rutile-type TiO2 with 1 substitutional Al on the Ti sublattice and 1 interstitial H per 8-formula-unit cell, lowest arrangement found, (101) film clamped to the lattice of RuO2, space group P1 by PBEsol (remark: not checked against measurements; for one orientation of the dopants; the film keeps a shear from its dopants' order) => in-plane misfit strain from the basal lattice constant (tensile positive) -2.63 %, in-plane strain εc imposed through lattice constant c (tensile > 0) 5.41 %